{"formula": "PbBa7Si4O16", "sg": "Pm", "xc": "HSE", "remark": "doubtful: it includes the strain energy of another functional's geometry", "energy of mixing ΔE_mix (reference states: Ba2SiO4 and Pb2SiO4, both in space group Pnma) [meV atom⁻¹]": 4.633}